1. TiNiSi2 [Pmn21], (100) slab, 3.8 Å film: PBE density of states within about 0.2 eV of the Fermi level 0.632 states/eV per atom